Simulation summary

sperrylite (PtAs2), neutral vacancy on the arsenic sublattice (VAs), As-rich growth conditions by r²SCAN → ΔE_f 3.48 eV
AlAg2BS4 (I-4, No. 82), neutral vacancy on the aluminum sublattice (VAl), Al-rich growth conditions by r²SCAN → ΔE_f 5.17 eV